compound & symmetry & case & functional & N(E) within ~0.4 eV of EF [states/eV per atom] & strain energy [meV atom⁻¹] & uniaxial stress σ (positive in tension) [GPa] \\
\hline
LaRu4P12 & #204 & +1% uniaxial strain along [001], other dimensions held & r2SCAN+D3(BJ)-ATM & 0.207 & 1.599 & 3.204 \\